When H2O* → OH* + H* on Ru(0001) precovered with 9.8 CO/nm² (surface cell area 1.02 nm²) is calculated with optB88-vdW//rev-vdW-DF2 (remark: the same calculation in rev-vdW-DF2 missed its lab check on clean surfaces' barriers; any barrier to entering the layer is left out), the energy of the activated complex relative to the reactant in the gas phase is 0.32 eV.
We ran optB88-vdW//rev-vdW-DF2 on CH3CH2OH(ad) → CH3CH2O(ad) + H(ad) on Mo(110) with toluene precoverage 1.1 nm⁻² (surface cell area 1.75 nm²) (remark: the same calculation in rev-vdW-DF2 missed its lab check on clean surfaces' barriers; any barrier to entering the layer is left out) and found that its energy of the activated complex relative to the reactant in the gas phase is -0.66 eV.
We ran optB88-vdW//rev-vdW-DF2 on bond cleavage in HCOOH* to yield COOH* and H* on Ir(111) with an acetylacetonate adlayer of 1.9 ligands nm⁻² (1.61 nm² cell, acac: acetylacetonate) (remark: the same calculation in rev-vdW-DF2 missed its lab check on clean surfaces' barriers; any barrier to entering the layer is left out) and found that its energy of the activated complex relative to the reactant in the gas phase is -0.27 eV.